formula & symmetry & system & method & result & experimental value \\
\hline
orthorhombic HfO3Sr & Cmcm, orthorhombic & +3% biaxial strain parallel to (001) & DFT-r2SCAN & minimum optical phonon frequency ω_min at the Γ point (imaginary modes negative) 21.68 cm^-1; average electronic part of the relative permittivity 4.016; mean long-wavelength refractive index 2.004 & - \\
monoclinic Ca4S6ScY & C2/m, monoclinic & - & r2SCAN+SOC & E_f -2.35 eV/atom & - \\
rhombohedral HfNbS6Sn & R3, rhombohedral & - & vdW-DF3-opt1 & calculated Eg 0.00 eV & - \\
RbScTe2 & P63/mmc & +1.6% biaxial strain in the (0001) plane, other dimensions held & DFT (LDA) & strain energy Es 3.363 meV per atom; average in-plane normal stress (+ tensile, − compressive) 1.263 GPa & - \\
Mg2EuAs2 & P-3m1 & -1% biaxial strain in the (0001) plane & DFT (LDA) & electronic DOS in a window of about ±0.2 eV centered on the Fermi energy 0.928 states/eV per atom; degree of spin polarisation around EF 97.84 %; largest on-site spin moment 6.738 μB & - \\
RaSnO3 & Pm-3m & - & r2SCAN+D3(BJ)-ATM & minimum optical phonon frequency ω_min at the Γ point (imaginary modes negative) 131.5 cm^-1; average electronic part of the relative permittivity 4.628; mean long-wavelength refractive index 2.151; birefringence (ne − no) 0.000 & - \\
rhombohedral CdCl6GeK2 & R3, rhombohedral & - & DFT-PBEsol & hole effective mass mh* harmonically averaged over directions 0.747 m₀; polycrystalline shear modulus in the Voigt-Reuss-Hill approximation 7.65 GPa; VRH Young's modulus 21.17 GPa; C11 48.87 GPa; C12 31.41 GPa & - \\
Na2MnSnS4 & I-4 & - & SCAN+rVV10 & calculated Eg 2.16 eV & NaSn0.5Mn0.5S2 (alloy, trigonal, R-3m): band gap 0.7 eV \\
trigonal B2GaP3 & P3m1, trigonal & - & DFT-HSE06 & calculated minimum direct band gap 2.065 eV; hole effective mass mh* harmonically averaged over directions 0.279 m₀ & - \\
monoclinic Ba2GeTe4 & P2_1/m, monoclinic & - & r2SCAN-L & atomic volume 38.5 Å³ per atom & - \\
trigonal Ga2N2NbSn3 & P3m1, trigonal & - & DFT-HSE06 & E_f 0.13 eV/atom & - \\
tetragonal AuTa & P4/nmm, tetragonal & - & DFT-PBEsol & theoretical density 18.22 g/cm³; mean NN distance 2.859 angstrom; a 2.859 angstrom; length of lattice vector c 8.427 angstrom; ⟨d⟩ from the Ta site to its 12 NNs 2.904 angstrom & - \\
tetragonal Al3Pt2 & I4/mmm, tetragonal & - & DFT-PBEsol & minimum optical phonon frequency ω_min at the Γ point (imaginary modes negative) 79.88 cm^-1 & - \\
trigonal BiBr6MgRb & P312, trigonal & lattice fixed to that of CsMgBiBr6 & DFT-PBEsol & minimum optical phonon frequency ω_min at the Γ point (imaginary modes negative) 29.32 cm^-1 & - \\
Ba2La2O2S3 & C2/m & - & DFT-r2SCAN & average distance d_avg from S to the 5 nearest atoms 3.131 angstrom & - \\
Hf2TiZr6Ag3 & Cmmm & -1.5% biaxial strain in the (001) plane & MS-PBEl & electronic DOS in a window of about ±0.4 eV centered on the Fermi energy 0.851 states/eV per atom & - \\